Relaxed structures from a DFT study of the P vacancy at the In core of the perfect 60° dislocation in InP (F-43m)

They can include metastable forms and reference structures, such as a clean host or a free molecule. Learned potentials proposed many of the starting structures, and made any amorphous part.

The defect in the dipole's cell (In288P287, charge -2, net moment 1 μB), relaxed in r2SCAN:
575
Lattice="19.6787 -20.5315 -0.9592 23.5939 20.5315 0.4259 0 0 16.707" pbc="T T T"
P 24.009 -3.787 -0.065
In 19.075 -2.964 -0.066
In 26.437 -2.89 -0.078
P 16.729 -3.872 0.042
P 21.742 -7.224 0.121
P 29.107 -7.158 0.132
In 24.153 -6.351 0.084
P 31.64 -3.595 0.144
P 21.483 -17.52 0.209
In 23.945 -16.643 0.203
P 24.122 -14.074 0.222
In 26.571 -13.236 0.227
P 26.642 -10.648 0.189
In 21.78 -9.787 0.197
In 29.078 -9.769 0.211
In 16.914 -6.412 0.207
In 31.544 -6.214 0.212
P 11.422 -0.629 0.24
In 16.734 -16.684 0.26
P 16.919 -14.127 0.334
In 19.315 -13.23 0.259
P 19.378 -10.671 0.259
In 14.613 -9.852 0.398
P 14.558 -7.318 0.409
In 34.199 -2.876 0.431
P 12.236 -10.722 0.536
In 12.069 -3.082 0.453
In 9.829 -6.617 0.642
P 34.807 -0.357 0.586
P 42.097 -0.449 0.576
In 37.299 0.429 0.575
P 7.413 -7.328 0.767
P 9.809 -4.127 0.802
P 37.929 2.941 0.758
In 5.355 -2.923 0.933
In 33.382 4.037 0.932
In 35.825 7.287 0.89
P 33.414 6.553 1.004
P 6.026 -0.434 1.142
In 1.278 0.479 1.103
P 31.018 3.201 1.109
In 31.013 10.684 1.106
In 8.562 0.39 1.167
P 9.199 2.906 1.196
In 28.653 7.355 1.17
P 28.614 9.886 1.21
In 11.789 3.613 1.28
P 11.765 6.259 1.257
P 26.287 6.479 1.325
In 14.184 7.211 1.323
P 14.206 9.823 1.26
P 21.481 9.822 1.345
In 16.641 10.678 1.326
In 23.876 10.711 1.31
P 16.726 13.26 1.324
P 23.947 13.269 1.348
In 26.342 14.167 1.301
P 16.858 2.956 1.446
In 26.424 3.936 1.369
P 19.111 6.393 1.385
In 21.516 7.258 1.372
In 19.168 14.103 1.367
P 19.394 16.665 1.429
P 26.542 16.717 1.396
In 21.844 17.558 1.435
P 14.932 -0.55 1.473
P 24.097 2.979 1.477
In 19.268 3.826 1.472
In 17.28 0.406 1.632
P 22.225 -0.434 1.715
In 24.615 0.45 1.669
P 29.292 -0.465 1.785
P 20.316 -3.828 2.04
In 22.706 -2.962 1.991
In 31.351 0.869 2.048
P 27.712 -3.791 2.066
In 15.513 -3.001 2.111
P 25.384 -7.227 2.188
In 20.506 -6.38 2.202
In 27.81 -6.356 2.205
In 30.167 -2.879 2.151
P 17.886 -17.562 2.338
In 20.308 -16.651 2.299
P 20.499 -14.091 2.342
In 22.919 -13.219 2.31
P 22.985 -10.653 2.287
P 30.272 -10.713 2.314
In 25.41 -9.798 2.271
P 18.124 -7.263 2.295
P 32.745 -7.178 2.32
In 15.78 -13.234 2.436
In 18.186 -9.812 2.352
P 15.804 -10.693 2.474
In 13.366 -6.478 2.51
In 35.209 -6.383 2.454
P 13.231 -3.956 2.52
P 35.41 -3.809 2.508
In 11.043 -9.913 2.64
In 37.905 -2.983 2.568
P 11.019 -7.402 2.713
P 38.483 -0.461 2.651
In 40.942 0.441 2.659
In 33.977 0.662 2.808
In 6.288 -6.435 2.874
In 8.78 -3.171 2.92
In 36.897 3.911 2.867
P 6.377 -3.898 3.002
P 34.512 3.15 3.005
P 36.991 6.443 2.964
In 32.239 7.368 3.108
P 2.421 -0.409 3.187
In 4.894 0.475 3.224
P 5.454 3.007 3.249
In 29.876 4.069 3.199
P 32.212 9.886 3.181
P 9.524 -0.727 3.288
In 7.97 3.806 3.278
P 8.09 6.392 3.28
P 29.841 6.58 3.265
In 10.558 7.199 3.33
In 13.007 10.742 3.339
In 27.441 10.738 3.311
In 13.566 0.26 3.438
P 13.133 2.843 3.392
P 15.447 6.367 3.427
In 25.097 7.316 3.413
P 17.859 9.811 3.419
P 25.056 9.865 3.399
In 20.277 10.674 3.434
P 27.481 13.279 3.375
In 22.775 14.132 3.442
P 27.613 3.013 3.455
In 15.555 3.78 3.503
In 22.892 3.847 3.55
P 22.725 6.407 3.467
In 17.871 7.234 3.463
P 20.362 13.241 3.452
P 23.003 16.689 3.516
In 25.423 17.604 3.494
P 20.512 2.972 3.584
P 25.754 -0.462 3.846
P 18.566 -0.45 3.761
In 20.948 0.43 3.765
In 28.08 0.493 3.791
P 23.953 -3.834 4.116
In 19.074 -2.967 4.108
In 26.372 -2.974 4.11
P 16.728 -3.872 4.217
P 21.72 -7.244 4.301
P 29.097 -7.184 4.315
In 24.129 -6.392 4.266
P 31.599 -3.585 4.298
P 21.48 -17.519 4.383
In 16.766 -16.678 4.445
In 23.943 -16.647 4.378
P 24.118 -14.079 4.399
In 19.324 -13.233 4.439
In 26.568 -13.246 4.405
P 19.373 -10.676 4.438
P 26.637 -10.661 4.367
In 21.774 -9.804 4.376
In 29.076 -9.792 4.393
In 16.916 -6.411 4.383
In 31.531 -6.229 4.38
P 11.423 -0.628 4.418
P 16.93 -14.122 4.515
In 14.618 -9.845 4.575
P 14.558 -7.313 4.586
In 12.07 -3.081 4.631
In 34.211 -2.898 4.587
P 12.24 -10.711 4.714
P 42.096 -0.442 4.742
In 9.829 -6.615 4.82
In 37.434 0.433 4.782
P 7.413 -7.325 4.946
P 34.973 -0.413 4.854
P 37.965 2.959 4.945
P 9.809 -4.125 4.98
In 5.356 -2.924 5.109
In 33.423 4.062 5.119
In 35.839 7.301 5.068
P 33.423 6.573 5.184
P 6.022 -0.433 5.319
In 8.56 0.388 5.344
In 1.278 0.48 5.275
P 31.056 3.219 5.279
In 31.012 10.687 5.287
P 9.196 2.905 5.372
P 11.762 6.257 5.432
In 28.64 7.37 5.366
P 14.208 9.815 5.44
P 28.609 9.896 5.393
In 11.786 3.61 5.456
In 26.439 3.885 5.536
P 26.293 6.437 5.486
In 14.184 7.204 5.501
P 21.48 9.823 5.522
In 16.643 10.671 5.503
In 23.873 10.721 5.491
P 16.732 13.253 5.504
P 23.946 13.277 5.526
In 19.172 14.103 5.543
In 26.344 14.166 5.477
P 16.857 2.953 5.624
P 19.109 6.39 5.562
In 21.512 7.258 5.552
P 19.405 16.666 5.609
P 26.542 16.718 5.572
In 21.853 17.563 5.614
P 14.938 -0.55 5.652
P 24.095 2.968 5.652
In 19.266 3.823 5.656
In 17.288 0.404 5.814
P 22.16 -0.459 5.907
P 29.316 -0.419 5.911
In 24.524 0.432 5.898
P 20.296 -3.842 6.221
P 27.691 -3.794 6.249
In 22.683 -2.981 6.18
In 31.401 0.88 6.18
In 15.515 -3.001 6.29
In 30.135 -2.883 6.308
P 25.38 -7.234 6.369
In 20.495 -6.392 6.384
In 27.806 -6.367 6.387
P 17.903 -17.559 6.527
In 20.321 -16.65 6.482
P 20.504 -14.091 6.524
In 22.922 -13.221 6.49
P 22.985 -10.656 6.467
P 30.272 -10.723 6.496
In 18.183 -9.816 6.532
In 25.41 -9.805 6.45
P 18.114 -7.269 6.474
P 32.738 -7.176 6.489
In 15.784 -13.234 6.615
In 35.208 -6.394 6.629
P 15.801 -10.694 6.652
In 13.367 -6.477 6.689
P 13.233 -3.955 6.698
P 35.402 -3.82 6.679
In 37.907 -2.99 6.743
In 11.044 -9.91 6.82
P 11.02 -7.4 6.891
P 38.544 -0.479 6.864
In 40.986 0.441 6.851
In 34.019 0.676 6.989
In 6.287 -6.435 7.054
In 8.779 -3.172 7.098
In 36.912 3.916 7.052
P 36.994 6.446 7.143
P 6.375 -3.898 7.179
P 34.523 3.163 7.194
In 32.241 7.372 7.292
P 2.411 -0.405 7.367
In 4.888 0.475 7.402
P 5.45 3.005 7.427
In 29.894 4.061 7.393
P 29.846 6.575 7.44
P 32.214 9.89 7.36
P 9.523 -0.727 7.465
In 7.968 3.803 7.456
P 8.088 6.388 7.459
In 10.558 7.19 7.51
In 13.005 10.739 7.512
In 27.439 10.74 7.497
In 13.565 0.259 7.615
P 13.131 2.842 7.569
P 27.623 3.021 7.631
P 15.447 6.362 7.605
P 22.725 6.403 7.642
In 17.87 7.233 7.642
In 25.1 7.302 7.573
P 17.86 9.809 7.597
P 25.057 9.854 7.567
In 20.277 10.676 7.61
P 20.364 13.243 7.63
P 27.48 13.28 7.555
In 22.775 14.137 7.621
In 15.553 3.776 7.681
In 22.899 3.844 7.734
P 23.006 16.694 7.696
In 25.425 17.607 7.672
P 20.517 2.97 7.764
In 28.074 0.505 7.948
P 25.754 -0.461 8.021
P 18.567 -0.45 7.954
In 20.95 0.429 7.981
P 23.949 -3.835 8.297
In 19.072 -2.968 8.294
In 26.367 -2.972 8.309
In 24.126 -6.392 8.447
P 16.727 -3.874 8.398
P 31.592 -3.581 8.445
P 26.637 -10.662 8.548
P 21.717 -7.246 8.48
P 29.095 -7.185 8.494
P 21.481 -17.52 8.569
In 16.767 -16.679 8.628
In 23.943 -16.647 8.56
P 24.119 -14.08 8.58
In 19.322 -13.234 8.619
In 26.569 -13.247 8.585
P 19.371 -10.677 8.617
In 21.772 -9.805 8.555
In 29.076 -9.794 8.573
In 16.915 -6.413 8.565
In 31.529 -6.226 8.551
P 11.422 -0.629 8.595
P 16.927 -14.123 8.695
In 14.616 -9.848 8.754
P 14.557 -7.316 8.765
In 12.069 -3.082 8.809
In 34.209 -2.904 8.758
P 12.238 -10.715 8.892
P 42.096 -0.443 8.949
In 9.83 -6.617 9
P 34.99 -0.427 9.021
In 37.444 0.429 8.965
P 7.413 -7.328 9.125
P 37.966 2.955 9.13
P 9.809 -4.127 9.158
In 35.834 7.296 9.248
In 5.355 -2.922 9.287
In 33.402 4.051 9.312
P 33.421 6.566 9.364
P 6.021 -0.432 9.495
In 8.559 0.389 9.52
In 1.278 0.479 9.466
P 31.037 3.216 9.48
In 31.013 10.683 9.469
P 9.196 2.905 9.55
In 11.786 3.61 9.635
P 11.762 6.256 9.613
In 28.649 7.356 9.551
P 14.209 9.813 9.611
P 28.613 9.887 9.571
In 26.451 3.909 9.72
P 19.109 6.391 9.739
P 26.292 6.455 9.654
In 14.184 7.202 9.676
In 21.514 7.258 9.727
P 21.48 9.823 9.697
In 16.643 10.671 9.68
In 23.874 10.715 9.661
P 16.732 13.252 9.68
P 23.947 13.273 9.7
In 19.172 14.102 9.722
In 26.342 14.169 9.655
P 26.541 16.72 9.75
P 14.932 -0.552 9.831
P 16.856 2.953 9.802
P 24.113 2.969 9.828
In 19.266 3.824 9.833
P 19.403 16.665 9.788
In 21.851 17.563 9.793
P 29.277 -0.437 10.037
In 17.28 0.404 9.997
P 22.228 -0.434 10.104
In 24.621 0.446 10.133
In 31.372 0.841 10.32
P 20.311 -3.832 10.402
P 27.695 -3.791 10.43
In 22.7 -2.964 10.37
P 25.381 -7.229 10.548
In 15.512 -3.003 10.469
In 30.141 -2.873 10.465
P 22.984 -10.655 10.646
In 25.408 -9.8 10.629
In 20.502 -6.383 10.565
In 27.806 -6.358 10.565
P 17.889 -17.563 10.714
In 20.311 -16.652 10.665
P 20.5 -14.093 10.704
In 22.919 -13.22 10.669
P 30.271 -10.716 10.678
In 18.182 -9.816 10.711
P 18.12 -7.267 10.653
P 32.744 -7.183 10.653
In 15.773 -13.24 10.795
P 15.799 -10.698 10.831
In 35.207 -6.388 10.805
In 13.365 -6.482 10.868
P 13.231 -3.959 10.876
P 35.405 -3.816 10.852
In 37.901 -2.987 10.919
In 11.042 -9.917 10.999
In 40.948 0.439 11.048
P 11.019 -7.406 11.07
P 38.492 -0.469 11.081
In 33.974 0.644 11.133
In 6.287 -6.433 11.23
In 36.886 3.903 11.232
In 8.779 -3.171 11.275
P 36.983 6.434 11.322
P 6.375 -3.896 11.356
P 34.504 3.129 11.37
P 2.42 -0.409 11.548
In 32.237 7.359 11.475
P 32.214 9.879 11.54
P 9.522 -0.727 11.641
In 4.893 0.475 11.581
P 5.454 3.006 11.607
In 7.97 3.806 11.634
In 29.888 4.038 11.636
P 8.089 6.392 11.639
P 29.849 6.559 11.627
P 13.132 2.843 11.746
In 10.558 7.197 11.689
In 25.101 7.311 11.747
P 25.057 9.861 11.741
In 13.007 10.738 11.682
In 27.44 10.741 11.669
P 27.48 13.281 11.729
In 13.563 0.26 11.793
P 27.608 3.012 11.787
P 15.446 6.367 11.783
P 22.727 6.406 11.815
In 17.871 7.235 11.819
P 17.859 9.811 11.776
In 20.278 10.675 11.787
P 20.362 13.241 11.807
In 22.775 14.131 11.797
P 20.519 2.972 11.937
In 15.554 3.78 11.859
In 22.904 3.846 11.903
P 23.003 16.688 11.874
In 25.422 17.605 11.85
P 18.572 -0.449 12.127
In 20.957 0.431 12.149
P 25.95 -0.379 12.235
In 28.374 0.546 12.295
P 23.994 -3.796 12.476
In 19.073 -2.968 12.47
In 26.417 -2.906 12.502
In 24.148 -6.357 12.628
P 16.727 -3.878 12.575
P 31.618 -3.61 12.584
P 21.483 -17.52 12.745
In 23.945 -16.644 12.737
P 26.639 -10.651 12.725
In 21.778 -9.791 12.734
P 21.738 -7.229 12.658
P 29.1 -7.165 12.672
In 16.909 -6.42 12.741
In 31.536 -6.225 12.714
In 16.737 -16.686 12.81
P 24.121 -14.075 12.757
In 19.316 -13.233 12.798
In 26.569 -13.238 12.763
P 19.377 -10.674 12.795
In 29.074 -9.775 12.753
P 11.421 -0.628 12.772
P 16.92 -14.129 12.873
In 14.599 -9.867 12.931
P 14.552 -7.331 12.941
In 34.184 -2.883 12.914
In 12.069 -3.081 12.985
P 12.222 -10.751 13.068
P 42.099 -0.45 13.121
In 9.829 -6.615 13.175
In 37.313 0.425 13.17
P 7.413 -7.325 13.3
P 9.809 -4.126 13.334
P 34.825 -0.389 13.252
P 37.93 2.939 13.312
In 35.791 7.251 13.426
In 5.355 -2.923 13.463
In 33.32 3.94 13.492
P 33.381 6.477 13.537
In 1.279 0.478 13.64
P 30.992 2.95 13.649
In 31.013 10.688 13.642
P 6.025 -0.434 13.673
In 8.561 0.39 13.698
P 9.198 2.906 13.727
In 28.65 7.369 13.723
P 28.612 9.897 13.747
In 11.787 3.613 13.811
P 11.764 6.259 13.789
P 26.29 6.468 13.827
P 14.206 9.822 13.791
In 23.877 10.711 13.841
In 26.342 14.167 13.831
In 26.447 3.921 13.865
P 19.112 6.393 13.915
In 14.184 7.21 13.854
In 21.517 7.258 13.901
P 21.481 9.822 13.874
In 16.641 10.677 13.858
P 16.726 13.257 13.86
P 23.947 13.269 13.878
In 19.168 14.102 13.898
P 26.541 16.717 13.926
P 14.933 -0.551 14.005
P 16.859 2.956 13.978
P 24.109 2.975 13.996
In 19.27 3.826 14.007
P 19.395 16.663 13.966
In 21.844 17.557 13.971
In 17.281 0.406 14.168
P 22.237 -0.43 14.264
In 24.631 0.447 14.264
In 30.519 0.349 14.399
In 22.707 -2.958 14.537
P 20.316 -3.829 14.575
P 27.85 -3.622 14.594
In 15.513 -3.002 14.643
P 25.437 -7.168 14.721
In 20.501 -6.382 14.737
In 27.867 -6.229 14.734
In 30.387 -2.626 14.655
In 20.313 -16.646 14.836
In 22.927 -13.202 14.844
P 30.275 -10.714 14.849
P 23.006 -10.631 14.82
In 25.432 -9.753 14.804
P 18.12 -7.271 14.828
P 32.736 -7.164 14.84
P 17.892 -17.565 14.881
P 20.508 -14.085 14.877
In 18.173 -9.823 14.884
In 15.745 -13.262 14.967
P 15.79 -10.715 15.005
In 13.365 -6.482 15.042
In 35.201 -6.37 14.982
P 35.375 -3.799 15.031
P 13.231 -3.959 15.051
In 37.878 -2.991 15.094
In 11.041 -9.919 15.17
P 11.019 -7.407 15.243
P 38.489 -0.476 15.223
In 40.942 0.437 15.207
In 33.44 0.582 15.267
In 6.286 -6.433 15.406
In 36.795 3.848 15.401
P 6.375 -3.897 15.533
In 8.778 -3.171 15.451
P 34.408 3.009 15.55
P 36.953 6.392 15.495
In 32.233 7.355 15.634
P 2.421 -0.411 15.722
In 29.879 4.002 15.686
P 32.213 9.876 15.709
P 9.523 -0.727 15.818
In 4.894 0.475 15.756
P 5.455 3.006 15.782
In 7.972 3.806 15.81
P 8.092 6.393 15.813
P 29.852 6.535 15.783
In 27.439 10.742 15.846
P 13.133 2.844 15.922
In 10.56 7.199 15.863
In 25.106 7.301 15.929
P 25.058 9.855 15.923
In 13.006 10.754 15.864
P 27.479 13.282 15.907
In 13.563 0.261 15.967
P 27.559 3.104 15.994
In 15.554 3.782 16.033
P 15.447 6.369 15.958
P 22.728 6.408 15.994
In 17.872 7.236 15.994
P 17.858 9.812 15.951
In 20.278 10.674 15.964
P 20.362 13.24 15.983
In 22.774 14.129 15.974
P 23.004 16.685 16.049
In 25.423 17.603 16.026
P 20.522 2.975 16.112
In 22.909 3.849 16.07
In 28.362 0.622 16.189
P 18.572 -0.446 16.296
In 20.956 0.433 16.306
P 25.967 -0.358 16.355
